DFT results

| Crystal | Space group | Method | ΔH_f [eV/atom] |
|---|---|---|---|
| tetragonal Ir-Cu-Zn compound Ir3CuZn4 | I4/mmm | PET-MAD-S 1.6 (machine-learned potential) | -0.22 |